Calculated properties

At the r2SCAN+rVV10 level, TiCl4 on the clean bixbyite Y2O3(111) surface (coverage 0.52 × 10¹⁴ cm⁻², molecular state) (remark: at best metastable, as a reacted form is lower in r2SCAN+rVV10) shows a deformation energy of the surface of 1.96 eV, a deformation energy of the adsorbate of 2.88 eV, an interaction energy of the deformed adsorbate and surface of -8.54 eV, a nonlocal dispersion term of the adsorption energy of -0.48 eV, a zero-point energy change on adsorption of 0.02 eV and a highest harmonic wavenumber of the adsorbate of 808 cm-1.
According to r2SCAN+rVV10, MgCp2 adsorbed on α-quartz SiO2(0001) with 9.7 geminal silanols per nm² (coverage 0.70 × 10¹⁴ cm⁻², molecular state) has a deformation energy of the surface of 0.01 eV, a deformation energy of the adsorbate of 0.05 eV, an interaction energy of the deformed adsorbate and surface of -0.57 eV and a nonlocal dispersion term of the adsorption energy of -0.40 eV.
According to r2SCAN+rVV10, CCl4 adsorbed on hydroxylated α-Al2O3(0001), with 15.3 bridging OH per nm² (coverage 0.73 per nm², intact) has a deformation energy of the surface of 0.00 eV, a deformation energy of the adsorbate of 0.01 eV, an interaction energy of the deformed adsorbate and surface of -0.44 eV, a nonlocal dispersion term of the adsorption energy of -0.29 eV, a zero-point energy change on adsorption of 0.01 eV and a highest harmonic wavenumber of the adsorbate of 745 cm-1.
According to r2SCAN+rVV10, SF6 adsorbed on TiN(111) terminated by a complete O layer on the sites of the next N layer (coverage 1.08 × 10¹⁴ cm⁻², molecular state) (remark: an idealized termination; at best metastable, as a reacted form is lower in r2SCAN+rVV10) has a deformation energy of the surface of 0.00 eV, a deformation energy of the adsorbate of 0.00 eV, an interaction energy of the deformed adsorbate and surface of -0.27 eV and a nonlocal dispersion term of the adsorption energy of -0.22 eV.
According to r2SCAN+rVV10, SiMe3Cl adsorbed on hydroxylated monoclinic HfO2(-111), with 2.3 terminal OH, 2.3 bridging OH and 2.3 H2O per nm² (coverage 0.76 per nm², intact) has a deformation energy of the surface of 0.08 eV, a deformation energy of the adsorbate of 0.03 eV, an interaction energy of the deformed adsorbate and surface of -0.79 eV and a nonlocal dispersion term of the adsorption energy of -0.37 eV.
According to r2SCAN+rVV10, SiMe3(NHSiMe3) adsorbed on Si0.5Ge0.5(100)-(2×1), with one H on each dimer atom (coverage 0.82 × 10¹⁴ cm⁻², molecular state) (remark: one random arrangement of the alloy) has a deformation energy of the surface of 0.00 eV, a deformation energy of the adsorbate of 0.01 eV, an interaction energy of the deformed adsorbate and surface of -0.50 eV and a nonlocal dispersion term of the adsorption energy of -0.40 eV.
At the r2SCAN+rVV10 level, CoCp2 adsorbed on bare Ge(100), with buckled dimers (p(2×2)) (coverage 0.78 × 10¹⁴ cm⁻², molecular state) (remark: partly dissociated, with a bond stretched by over 18%; a dense layer's value rather than a lone molecule's) shows a deformation energy of the surface of 0.53 eV, a deformation energy of the adsorbate of 2.16 eV, an interaction energy of the deformed adsorbate and surface of -4.64 eV and a nonlocal dispersion term of the adsorption energy of -0.59 eV.
At the r2SCAN+rVV10 level, ZnEt2 adsorbed on bare Co(0001) (coverage 0.68 × 10¹⁴ cm⁻², molecular state) (remark: at best metastable, as a reacted form is lower in r2SCAN+rVV10) shows a deformation energy of the surface of 0.46 eV, a deformation energy of the adsorbate of 1.37 eV, an interaction energy of the deformed adsorbate and surface of -3.30 eV and a nonlocal dispersion term of the adsorption energy of -0.54 eV.
At the r2SCAN+rVV10 level, COS adsorbate on the clean (111) surface of rhodium (coverage 1.01 × 10¹⁴ cm⁻², molecular state) (remark: at best metastable, as a reacted form is lower in r2SCAN+rVV10) shows a deformation energy of the surface of 0.07 eV, a deformation energy of the adsorbate of 0.04 eV, an interaction energy of the deformed adsorbate and surface of -0.94 eV, a nonlocal dispersion term of the adsorption energy of -0.29 eV, a zero-point energy change on adsorption of 0.00 eV and a highest harmonic wavenumber of the adsorbate of 2054 cm-1.
At the r2SCAN+rVV10 level, COS on Si(100)-(2×1) bearing an OH–H pair on every dimer in the same-side (non-alternating) arrangement along the row (coverage 0.85 × 10¹⁴ cm⁻², molecular state) (remark: at best metastable, as a reacted form is lower in r2SCAN+rVV10) shows a deformation energy of the surface of 0.02 eV, a deformation energy of the adsorbate of 0.00 eV, an interaction energy of the deformed adsorbate and surface of -0.29 eV, a nonlocal dispersion term of the adsorption energy of -0.13 eV, a zero-point energy change on adsorption of 0.01 eV and a highest harmonic wavenumber of the adsorbate of 2098 cm-1.
At the r2SCAN+rVV10 level, MoCl5/fluorinated m-ZrO2(-111) (18.0 F nm⁻²) (coverage 0.75 × 10¹⁴ cm⁻², molecular state) (remark: the surface is metastable, as it has a lower form; a bond of the surface opens) shows a deformation energy of the surface of 1.96 eV, a deformation energy of the adsorbate of 1.22 eV, an interaction energy of the deformed adsorbate and surface of -4.04 eV, a nonlocal dispersion term of the adsorption energy of -0.56 eV, a zero-point energy change on adsorption of 0.04 eV and a highest harmonic wavenumber of the adsorbate of 442 cm-1.
According to r2SCAN+rVV10, SiHCl3 adsorbed on β-Si3N4(0001) with 6.0 OH and 6.0 NH per nm² (coverage 0.67 per nm², intact) (remark: the surface is metastable, as it has a lower form) has a deformation energy of the surface of 0.01 eV, a deformation energy of the adsorbate of 0.01 eV, an interaction energy of the deformed adsorbate and surface of -0.49 eV, a nonlocal dispersion term of the adsorption energy of -0.33 eV, a zero-point energy change on adsorption of 0.03 eV and a highest harmonic wavenumber of the adsorbate of 2297 cm-1.
At the r2SCAN+rVV10 level, WF6 adsorbed on a free sheet of graphene (coverage 0.77 per nm², intact) shows a deformation energy of the surface of 0.00 eV, a deformation energy of the adsorbate of 0.01 eV, an interaction energy of the deformed adsorbate and surface of -0.35 eV and a nonlocal dispersion term of the adsorption energy of -0.20 eV.
At the r2SCAN+rVV10 level, H2S on rutile TiO2(110) with a fluorinated surface of 5.2 terminal and 5.2 bridging F per nm² (coverage 0.87 × 10¹⁴ cm⁻², molecular state) (remark: the gap nearly closes, so it's sensitive to the cell and method; the surface is metastable, as it has a lower form) shows a deformation energy of the surface of 0.01 eV, a deformation energy of the adsorbate of 0.00 eV, an interaction energy of the deformed adsorbate and surface of -0.24 eV, a nonlocal dispersion term of the adsorption energy of -0.11 eV, a zero-point energy change on adsorption of 0.03 eV and a highest harmonic wavenumber of the adsorbate of 2708 cm-1.
At the r2SCAN+rVV10 level, BF3 on the bare surface of amorphous InGaZnO4 (coverage 0.86 × 10¹⁴ cm⁻², molecular state) (remark: one small patch, and a learned potential made the glass) shows a deformation energy of the surface of 0.51 eV, a deformation energy of the adsorbate of 2.16 eV, an interaction energy of the deformed adsorbate and surface of -4.57 eV, a nonlocal dispersion term of the adsorption energy of -0.17 eV, a zero-point energy change on adsorption of 0.02 eV and a highest harmonic wavenumber of the adsorbate of 1300 cm-1.
At the r2SCAN+rVV10 level, SiMe3Cl adsorbed on bare Cu(111) (coverage 1.14 per nm², intact) shows a deformation energy of the surface of 0.02 eV, a deformation energy of the adsorbate of 0.02 eV, an interaction energy of the deformed adsorbate and surface of -0.60 eV and a nonlocal dispersion term of the adsorption energy of -0.40 eV.
At the r2SCAN+rVV10 level, C2H6 adsorbed on fluorinated wurtzite ZnO(10-10), with 11.9 F per nm² (coverage 0.75 per nm², intact) (remark: the surface is metastable, as it has a lower form) shows a deformation energy of the surface of 0.01 eV, a deformation energy of the adsorbate of 0.00 eV, an interaction energy of the deformed adsorbate and surface of -0.31 eV and a nonlocal dispersion term of the adsorption energy of -0.19 eV.
According to r2SCAN+rVV10, SiH3(NMe2) adsorbed on hydroxylated β-Ga2O3(010), with 5.8 terminal OH and 5.8 bridging OH per nm² (coverage 0.73 × 10¹⁴ cm⁻², molecular state) has a deformation energy of the surface of 0.05 eV, a deformation energy of the adsorbate of 0.03 eV, an interaction energy of the deformed adsorbate and surface of -0.84 eV and a nonlocal dispersion term of the adsorption energy of -0.33 eV.
At the r2SCAN+rVV10 level, Ta(NtBu)(NEt2)3 adsorbed on bare InP(110) (coverage 0.51 per nm², intact) shows a deformation energy of the surface of 0.32 eV, a deformation energy of the adsorbate of 0.70 eV, an interaction energy of the deformed adsorbate and surface of -2.58 eV and a nonlocal dispersion term of the adsorption energy of -0.99 eV.
According to r2SCAN+rVV10, SiCl4 on unpassivated CoSi2(111), Si-Co-Si trilayer-terminated (coverage 0.91 × 10¹⁴ cm⁻², molecular state) (remark: at best metastable, as a reacted form is lower in r2SCAN+rVV10) has a deformation energy of the surface of 0.00 eV, a deformation energy of the adsorbate of 0.00 eV, an interaction energy of the deformed adsorbate and surface of -0.41 eV, a nonlocal dispersion term of the adsorption energy of -0.31 eV, a zero-point energy change on adsorption of 0.01 eV and a highest harmonic wavenumber of the adsorbate of 615 cm-1.